{"formula": "tetragonal Ho4Cd", "sg": "I4/mmm", "xc": "vdW-DF-cx", "density ρ [g/cm³]": 9.38, "decomposition energy (negative if stable) [meV atom⁻¹]": 23, "electronic density of states at the Fermi level N(E_F) [per eV per atom]": 1.42}
{"formula": "orthorhombic RbHg2In4", "sg": "Cmmm", "case": "(0 1 0) surface plane", "xc": "r2SCAN+rVV10", "vacuum work function [eV]": 2.24}
{"formula": "cubic gallium monophosphide", "xc": "r2SCAN+rVV10", "largest eigenvalue of κ_lat (r2SCAN, phonon BTE, T = 300 K) [W/(m K)]": 106.37}
{"formula": "Hf2O", "sg": "Pnnm", "xc": "r2SCAN, with independent particles", "Im(ñ) of the film at 365 nm": 1.96, "film n at 365 nm": 2.82}
{"formula": "monoclinic MgTeO4", "sg": "P2/c", "xc": "DFT-HSE06", "high-frequency dielectric constant": 3.41, "frequency of the lowest Γ-point optical mode [cm⁻¹]": 165, "maximum phonon frequency ω_max at Γ (with NAC) [cm⁻¹]": 871}
{"formula": "Sr7HfN6", "sg": "Pbcn", "xc": "DFT-r2SCAN", "shear elastic modulus [GPa]": 30, "modulus of elasticity [GPa]": 76}
{"formula": "orthorhombic molybdenum diphosphide", "sg": "Cmc21", "xc": "DFT-r2SCAN", "V/N [Å^3/atom]": 14.8}
{"formula": "orthorhombic Ba4Tm6O13", "sg": "Iba2", "xc": "DFT-r2SCAN", "shear elastic modulus [GPa]": 55, "modulus of elasticity [GPa]": 141}
{"formula": "monoclinic strontium tellurite", "sg": "P21/c", "case": "(1 0 0) surface plane", "xc": "DFT-r2SCAN", "valence band maximum below the vacuum level [eV]": 5.78}
{"formula": "orthorhombic Y2FeSbO7", "sg": "Imma", "xc": "r2SCAN+U", "K_0 [GPa]": 188}
{"formula": "trigonal Li2HfN2", "sg": "P-3m1", "xc": "DFT-HSE06", "theoretical VBM–CBM gap [eV]": 2.93}
{"formula": "cubic MgPt2", "sg": "Fd-3m", "case": "(3 1 1) surface plane", "xc": "DFT-r2SCAN", "specific surface energy [J m-2]": 1.26}